Crystal; Symmetry; System; Functional; Remark; Surface energy σ [J/m^2]
trigonal GaAl₂Sb₃; P3m1; (112̄0) slab, 4.4 Å film; PBE+D3; doubtful: it includes the strain energy of another functional's geometry; 0.56